Computed values

1. m-hafnia, N interstitial defect (N_i), C1 geometry, q = +3: r2SCAN meta-GGA average distance between the defect N atom and 2 neighboring O atoms 1.273 Å, total spin moment m_spin 0 Bohr magnetons